{"compound": "AuCs₂H₅ (100) surface", "space_group": "I4mm", "system": "film thickness 9.3 Å", "method": "WC", "E_vac − E_CBM [eV]": 1.4}
{"compound": "TaTe₄", "space_group": "C2/c", "system": "Co dopant on a Ta site (Co(Ta)), 1 in every 6 substituted", "method": "HSE12", "remark": "doubtful: the moment doesn't fit the electron count, so bands are partly filled on this k-mesh", "total magnetic moment per cell [μ_B]": 3, "largest on-site spin moment [μ_B]": 2.539}
{"compound": "K2Mo3As3", "space_group": "P-6m2", "system": "P substituting for As (site 1 of 2), 1 in 12", "method": "MACE-MPA-0 (machine-learned potential)", "substitutional energy [eV]": -0.2}
{"compound": "HfTaC2", "space_group": "P4/nmm", "system": "(110) surface, 4.5 Å film", "method": "r2SCAN meta-GGA", "avg. NN distance r_NN [Å]": 2.186, "height difference between the highest and lowest nuclei in the film [Å]": 2.314, "minimum nearest-neighbour distance [Å]": 2.136}
{"compound": "ZnIr₃ (100) surface", "space_group": "Imm2", "system": "film thickness 5.4 Å", "method": "PET-OMat-S (machine-learned potential)", "surface energy γ [J m⁻²]": 2.3}
{"compound": "AuZr₈ (100) surface", "space_group": "I4/mmm", "system": "film thickness 9.6 Å", "method": "PET-OMAD-S (machine-learned potential)", "surface energy γ [J m⁻²]": 1.8}
{"compound": "MgBa₂P₂", "space_group": "Ibam", "system": "neutral Li in an interstitial position (Liᵢ), pure-element reservoirs, 30-atom supercell", "method": "r2SCAN meta-GGA", "E_form [eV]": 0.6}
{"compound": "Bi₂SnHg (110) surface", "space_group": "Fm3̄m", "system": "film thickness 8.1 Å", "method": "HSE06 hybrid DFT", "work function [eV]": 4.0}